formula, space group, system, method, remark, stored energy E_stored of the displacement damage after structural relaxation [eV]
GaP, No. 216, "P primary knock-on atom (PKA), struck atom bonded to 4 Ga, 15.7 eV transferred, single event, 144 atoms per cell, 0 K, initial momentum ~3° off [110] and 33° off the direction to a bonded atom, P lying 3.9 Å downrange at a lateral offset of 0.2 Å", HSE06 on r2SCAN geometries, not checked against measurements, 4.34